Within SevenNet-l3i5 (machine-learned potential), L12 Fe3Ni [Pm-3m] is found to have a modulus of rigidity (Hill average) of 57.37 GPa, a polycrystalline Young's modulus (Hill) of 152.7 GPa, an elastic stiffness constant C11 of 178.5 GPa, an elastic stiffness constant C12 of 136.6 GPa, an elastic stiffness constant C44 of 109.4 GPa and a Poisson's ratio (Voigt–Reuss–Hill average) of 0.331.
Within PBE, K2PtCl4 [P4/mmm] is found to have a lowest optical-branch frequency at the BZ center (negative for an imaginary mode) of 69.00 1/cm.
Within PBE, LiMoP2O8 [P2_1/c] (ε_[100] = -1.5%, uniaxial) is found to have a unit-cell parameter a of 4.996 Å, a unit-cell parameter b of 8.397 Å, a c-axis length of 8.100 Å, a D_calc of 3.273 g cm⁻³, a ⟨dNN⟩ of 1.591 Å and a shortest bond length from O to its first coordination sphere of 1.481 Å.
SrPbTi2O6 [Pmm2] was studied in PBE, where its V/N equals 13.9 Å³ per atom.
InBe4Au3 [R3] was studied in r2SCAN, where its theoretical bandgap energy equals 0.00 eV.
Within PET-OMAD-S (machine-learned potential), PbSc4Te7 [P-3m1] (remark: doubtful: it includes the strain energy of another functional's geometry) is found to have a formation enthalpy of -1.03 eV/atom.
Within r2SCAN, B2NSb [P3m1] is found to have a V/N of 12.1 Å³ per atom.
Cd2Hg2S3Se [P3m1] (+1% biaxial strain in the (10-10) plane) was studied in PET-OMat-S (machine-learned potential), where its E(ε) − E(0) equals 1.203 meV per atom and its avg. in-plane stress (+ = tension) equals 0.703 GPa.